{"compound": "isolated neutral Cu–Se atom pair", "system": "lowest-energy state found, zero impact parameter, as a function of c.m. collision energy", "method": "scalar-relativistic PBE0", "remark": "not checked against measurements", "r_min at 1 eV [Å]": 1.668, "r_min at 3 eV [Å]": 1.593, "r_min at 10 eV [Å]": 1.437, "r_min at 30 eV [Å]": 1.238, "r_min at 100 eV [Å]": 0.997, "r_min at 300 eV [Å]": 0.794}
{"compound": "the Si vacancy on Ir/Si-terminated MnP-type IrSi(010)", "system": "ideal cut", "method": "r2SCAN + transition-state theory with r2SCAN vibrations", "remark": "this method missed its lab check on pure metals' adatoms; the perfect crystal would probably distort at 0 K; a lower path may exist; this ideal face wouldn't be stable in equilibrium; the crystal distorts easily, so it may depend on the cell; may not be converged with the cell's size", "log10 of the surface-layer thickness–diffusivity product for mass transport (δD, cm^3 s^-1), 100 °C, across [100], at exact stoichiometry": -34.8, "log10 of the surface-layer thickness–diffusivity product for mass transport (δD, cm^3 s^-1), 300 °C, across [100], at exact stoichiometry": -25.6, "log10 of the surface-layer thickness–diffusivity product for mass transport (δD, cm^3 s^-1), 400 °C, across [100], at exact stoichiometry": -23.1}
{"compound": "methylated amorphous SiO2 model of SiOCH (2.8 × 10¹⁴ Si-CH3/cm², 1.4 × 10¹⁴ OH/cm²) following chemisorption by O-H* + WF6 → O-WF5* + HF", "system": "reaction WF5* + H2 → WHF4* + HF, 1.45 nm² slab cell, gas phase at 10 Pa", "method": "transition-state theory on ωB97M-V//r2SCAN+rVV10", "remark": "not checked against measurements; one patch of a glass that a learned potential made; the slab may have a lower form", "activation energy of the reaction from the adsorbed state, from the local Arrhenius slope at 250 °C [eV]": 1.84, "log10 of the forward rate constant from the adsorbed state (s⁻¹) at 250 °C": -8.3, "log10 of the rate constant of the reverse reaction in s⁻¹ at 250 °C": 7.0, "log10 of the reaction probability per impingement at T = 250 °C": -20.6}
{"compound": "the gas-phase dissociative electron attachment e⁻ + HfH2Cl → HfHCl⁻ + H", "method": "CCSD(T)//ωB97X-D3(BJ)", "remark": "not checked against measurements", "reaction threshold energy from thermochemistry at 0 K [eV]": 2.06}